DFT results

compound	theory	remark	result
one W atom on free-standing monolayer 1H-WS2 with O in place of one S of the upper face	rev-vdW-DF2 on r2SCAN+rVV10 geometries	not checked against measurements; a trap on the path costs more to leave; from below, a trap on the path costs more to leave; assumes that the spin changes freely	energy barrier for penetration through the sheet from above, measured from the landing site 2.23 eV; permeation barrier through the sheet from the lower side, relative to the adsorption site where the atom lands 1.65 eV
Mo(HCl)NCl2 adsorbed on Mo/N-terminated β-Mo2N(001)	optB88-vdW//rev-vdW-DF2	the same calculation in rev-vdW-DF2 missed its lab check; a bond is so stretched that an adsorbate may be little more than its pieces	formation energy ΔE_f with respect to solid molybdenum and gaseous HCl, NH3 and H2 -3.69 eV